First-principles data

| Compound | Case | Theory | Remark | Initial-state O 1s binding-energy shift (relative to its element's mean in the defect-free film) [eV] | Initial-state O 1s binding-energy shift (relative to the same atom without the defect) [eV] |
|---|---|---|---|---|---|
| amorphous InGaZnO4 cooled from the melt at 3 K/ps | O atom (bonded to 1 In, 1 Ga and 2 Zn; 2.88 Å from the defect) at an O vacancy holding one H (charge +1; as H on metal; the missing O was bonded to 1 Ga and 2 Zn; nearest metals Ga at 1.5 Å, Zn at 2.0 Å, Zn at 2.6 Å, Ga at 2.9 Å and Ga at 2.9 Å) | r2SCAN | not checked against measurements; a learned potential made the glass; includes a lasting rearrangement of the glass; without the cell's charged background, about 0.2 eV higher per unit of positive charge; with the core hole its sign may differ | 0.35 | -0.11 |